At the detailed balance with unit sticking on optB88-vdW//rev-vdW-DF2 level, Al(CH3CH(CH2)CH3)2I adsorbed on Al-terminated D023-ZrAl3(110) (remark: the same calculation in rev-vdW-DF2 missed its lab check on binding energies; some starts fell apart, so it may be short-lived) shows a log10 of the desorption rate constant in s⁻¹ (200 °C) of 1.9, a log10 of the desorption rate constant in s⁻¹ (300 °C) of 4.8 and a log10 of the desorption rate constant in s⁻¹ (400 °C) of 6.8.
According to detailed balance with unit sticking on r2SCAN+rVV10//rev-vdW-DF2, AlH2(iPr-amd) adsorbed on Al-terminated Ni2Al3(10-11) (iPr-amd: N,N'-diisopropylacetamidinate) (remark: the same calculation in rev-vdW-DF2 missed its lab check on binding energies) has a log10 of the desorption rate constant in s⁻¹ (200 °C) of -3.3, a log10 of the desorption rate constant in s⁻¹ (300 °C) of 0.9 and a log10 of the desorption rate constant in s⁻¹ (400 °C) of 3.8.
According to detailed balance with unit sticking on RPBE//rev-vdW-DF2, the PtF₃ adsorbate on Pt(111) (remark: the same calculation in rev-vdW-DF2 missed its lab check on binding energies) has a log10 of the desorption rate constant in s⁻¹ (200 °C) of -5.7, a log10 of the desorption rate constant in s⁻¹ (300 °C) of -1.6 and a log10 of the desorption rate constant in s⁻¹ (400 °C) of 1.3.
At the detailed balance with unit sticking on r2SCAN+rVV10//rev-vdW-DF2 level, SiCl₂I₂ on Co/Si-terminated CoSi₂(110) (remark: the same calculation in rev-vdW-DF2 missed its lab check on binding energies) shows a log10 of the desorption rate constant in s⁻¹ (200 °C) of 6.6, a log10 of the desorption rate constant in s⁻¹ (300 °C) of 8.3 and a log10 of the desorption rate constant in s⁻¹ (400 °C) of 9.6.
At the detailed balance with unit sticking on optB88-vdW//rev-vdW-DF2 level, CHCCCH on Al/Ru-terminated RuAl(110) (remark: the same calculation in rev-vdW-DF2 missed its lab check on binding energies) shows a log10 of the desorption rate constant in s⁻¹ (200 °C) of -22.2, a log10 of the desorption rate constant in s⁻¹ (300 °C) of -15.1 and a log10 of the desorption rate constant in s⁻¹ (400 °C) of -10.1.
According to detailed balance with unit sticking on optB88-vdW//rev-vdW-DF2, Al(N(CH₃)₂)3 adsorbed on the Al-terminated NiAl(100) surface (remark: the same calculation in rev-vdW-DF2 missed its lab check on binding energies) has a log10 of the desorption rate constant in s⁻¹ (200 °C) of -17.6, a log10 of the desorption rate constant in s⁻¹ (300 °C) of -11.2 and a log10 of the desorption rate constant in s⁻¹ (400 °C) of -6.8.
According to detailed balance with unit sticking on rev-vdW-DF2, cyclo[C(CHCH₃)CHCHCHCH] on Ni/Si-terminated NiSi(010) (b < a < c) (remark: this method missed its lab check on binding energies) has a log10 of the desorption rate constant in s⁻¹ (200 °C) of -13.0, a log10 of the desorption rate constant in s⁻¹ (300 °C) of -7.3 and a log10 of the desorption rate constant in s⁻¹ (400 °C) of -3.3.
According to detailed balance with unit sticking on RPBE//rev-vdW-DF2, the CH₂CHCHCH₂ adsorbate on Rh(100) (remark: the same calculation in rev-vdW-DF2 missed its lab check on binding energies) has a log10 of the desorption rate constant in s⁻¹ (200 °C) of 3.5, a log10 of the desorption rate constant in s⁻¹ (300 °C) of 6.0 and a log10 of the desorption rate constant in s⁻¹ (400 °C) of 7.7.
At the detailed balance with unit sticking on optB88-vdW//rev-vdW-DF2 level, HMe-amd adsorbed on Al/Cu-terminated θ-CuAl2(101) (HMe-amd: N,N'-dimethylacetamidine) (remark: the same calculation in rev-vdW-DF2 missed its lab check on binding energies) shows a log10 of the desorption rate constant in s⁻¹ (200 °C) of 2.3, a log10 of the desorption rate constant in s⁻¹ (300 °C) of 4.9 and a log10 of the desorption rate constant in s⁻¹ (400 °C) of 6.8.
According to detailed balance with unit sticking on r2SCAN+rVV10//rev-vdW-DF2, Al(CH3CH(CH2)CH3)2Cp adsorbed on Al/Cu-terminated η2-CuAl(001) (axes b < c < a) (remark: the same calculation in rev-vdW-DF2 missed its lab check on binding energies; an adsorbate's ring lies on the surface, and has nearly left its metal) has a log10 of the desorption rate constant in s⁻¹ (200 °C) of 1.2, a log10 of the desorption rate constant in s⁻¹ (300 °C) of 4.6 and a log10 of the desorption rate constant in s⁻¹ (400 °C) of 6.9.
According to detailed balance with unit sticking on r2SCAN+rVV10//rev-vdW-DF2, Al(N(CH3)2)2(CH3) adsorbed on Al-terminated γ-TiAl(110) (remark: the same calculation in rev-vdW-DF2 missed its lab check on binding energies; the slab's lower magnetic state isn't used) has a log10 of the desorption rate constant in s⁻¹ (400 °C) of -0.6.
According to detailed balance with unit sticking on RPBE//rev-vdW-DF2, Al(Me-amd)I2 adsorbed on Al/Co-terminated CoAl(110) (Me-amd: N,N'-dimethylacetamidinate) (remark: the same calculation in rev-vdW-DF2 missed its lab check on binding energies; an adsorbate has partly split) has a log10 of the desorption rate constant in s⁻¹ (200 °C) of 0.4.